Simulation summary

rutile titanium dioxide, Clᵢ center
functional: hybrid DFT (HSE06)
remark: a lower state may be missing; the guest may have taken a host atom's site; this method missed its lab check
highest thermodynamically stable charge state: 1 e
lowest thermodynamically stable charge state: -1 e

reaction cyclo[CCHCHCHCH]* → CHCHCHCHC* on Si-terminated ZrSi2(021) (axes c < a < b)
functional: optB88-vdW//rev-vdW-DF2
remark: not checked against measurements
reaction energy with each species adsorbed separately: 0.32 eV